Task: estimate the HSE06-D3(BJ)//r²SCAN+rVV10 with a CCSD(T) cluster correction result for the etch step (*Si)2GeCl2 + Cl2(g) → (*Si)GeCl3 + *SiCl (Cl2 breaking the Ge-Si back bond; once the site has reacted with 1 Cl2; Ge in place of the reacting Si atom) on Si(100)-(2×1), with one Cl on each dimer atom (1.18 nm² cell) (remark: r2SCAN+rVV10 missed its lab check on barriers; a lower path may exist; includes the strain of a crowded layer).
Answer: intrinsic activation energy (relative to the adsorbed reactant) 0.89 eV, transition-state energy vs. reactants at infinite separation 0.72 eV, transition-state energy relative to the final state, ETS − EFS 2.96 eV and overall barrier (largest rise from any state to a later one) 0.89 eV

Task: estimate the HSE06-D3(BJ)//r²SCAN+rVV10 result for the reaction OH* + HCOOH → O2CH* + H2O on amorphous SiO₂ surface with an OH density of 4.1 nm⁻² (1.45 nm² of surface per supercell) (remark: r2SCAN+rVV10 missed its lab check on barriers; a higher saddle may lie on the way; an unconfirmed saddle; one patch of a glass that a learned potential made; other bonds change too; the slab has a lower form).
Answer: Ea from the adsorbed state 0.99 eV and ETS − E(separated reactants) 0.09 eV

Task: estimate the r²SCAN+rVV10 result for the reaction CH3O3S* + H2 → MeSO3H + H* at a full inhibitor layer of methanesulfonic acid (bound by MeSO3H + NH2* → CH3SO3* + NH3; 3.4 per nm²) on amorphous Si₃N₄ with surface densities of 4.3 NH₂ and 4.3 NH per nm² (1.16 nm² of surface per supercell) (remark: this method missed its lab check on layers' densities and losses; its edge-sharing tetrahedra may be unusually reactive; one patch of a glass that a learned potential made; the slab has a lower form).
Answer: Ea from the adsorbed state 2.11 eV, ETS − E(separated reactants) 2.05 eV, ΔE, separated reactants → adsorbed products 0.97 eV, ΔE, separated reactants → separated products 1.62 eV and desorption energy of the gaseous by-product 0.66 eV

Q: What does HSE06-D3(BJ)//r²SCAN+rVV10 give for the reaction SiH2Cl* → SiHCl* + H* (decomposition of an adsorbed fragment; the group's H moves to a surface Si atom that is three or more bonds from its site, and its Si atom bonds to a surface Si atom that is two bonds from its site) at the two atoms of one dimer (Si-SiH2Cl and Ge-Cl) on otherwise clean Si(001)-2×1 (2.36 nm² cell) (remark: r2SCAN+rVV10 missed its lab check on barriers; a bare dimer is flat rather than buckled in some state; a spin crossing wasn't calculated; its electronic state is in doubt)?
A: The activation energy Ea is 1.01 eV and the reverse barrier height Eb,rev is 1.53 eV.